DFT results

| formula | system | functional | remark | result |
|---|---|---|---|---|
| the reaction cyclo[C(CF3)CHC(CF3)OSiHO]* → cyclo[C(CF3)CHC(CF3)OSiO]* + H* on Ir(111) | - | RPBE//rev-vdW-DF2 | not checked against measurements | reaction energy at infinite separation of the adsorbed species -0.06 eV |
| AlH3Cl(ads) → AlH2Cl(ads) + H(ads) on the Mo(110) surface | - | optB88-vdW//rev-vdW-DF2 | the same calculation in rev-vdW-DF2 missed its lab check; a bond is so stretched that an adsorbate may be little more than its pieces; the path may not begin at the reactant's pose; no saddle was found on the path | energy barrier of the proposed pathway from the adsorbed reactant 0.03 eV |
| a-In–Ga–Zn–O with cation ratio In:Ga:Zn = 3:1:1 | O atom (bonded to 2 In and 1 Zn; 2.61 Å from the defect) at an O vacancy holding two H (charge 0; as two H on metals; the missing O was bonded to 2 In and 1 Ga; nearest metals In at 1.8 Å, Ga at 2.0 Å, In at 2.9 Å, Zn at 3.1 Å and In at 3.3 Å) | LAK on r2SCAN geometries | such values missed their lab check; a learned potential made the glass; includes a lasting rearrangement of the glass | C_Q(¹⁷O) 3.12 MHz |
| Sc adatom on free-standing 1T-phase PtSe2 monolayer with a single Pt monovacancy | at the transition state for crossing the sheet | r2SCAN+rVV10 | - | deformation energy of the sheet 1.97 eV |